Calculated properties

GeGaSbTe4 (R3m, #160), free-standing 2D crystal, 2 layers | rev-vdW-DF2 | mean distance to the nearest neighbour 2.890 Å | height between the outermost atoms 24.26 Å | mean spacing of the layers 13.54 Å
ZrNiAl (10-10) (P-62m, #189), 11.9 Å film | PBE | mean distance to the nearest neighbour 2.557 Å | distance between the film's outermost nuclei 10.51 Å | shortest distance between two atoms 2.451 Å
lanthanum tantalate (010) (P2/c, #13), 11.3 Å film | r2SCAN | mean distance to the nearest neighbour 1.980 Å | distance between the film's outermost nuclei 10.30 Å | shortest distance between two atoms 1.835 Å
LiSi2N3, (110) film, about 9 Å thick (on the ordered crystal's own axes), with Cu for the outermost Li | PBE | mean distance to the nearest neighbour 1.746 Å | height between the outermost atoms 8.352 Å | distance from a replaced site to the nearest atom of the rest of the film 1.881 Å
In3AsSb2 (11-20) (P-3m1, #164), 6.2 Å film | PBEsol | mean distance to the nearest neighbour 2.870 Å | distance between the film's outermost nuclei 5.139 Å | shortest distance between two atoms 2.725 Å
perovskite barium zirconium sulfide (100), 3.5 Å film | PBEsol | mean distance to the nearest neighbour 2.566 Å | distance between the film's outermost nuclei 2.191 Å | shortest distance between two atoms 2.406 Å
zincblende aluminum antimonide (110), 6.5 Å film | LDA | mean distance to the nearest neighbour 2.639 Å | distance between the film's outermost nuclei 4.834 Å | shortest distance between two atoms 2.631 Å
TiNbO4 (010) (Cmmm, #65), 13.5 Å film | PBEsol | mean distance to the nearest neighbour 1.939 Å | distance between the film's outermost nuclei 12.86 Å | shortest distance between two atoms 1.806 Å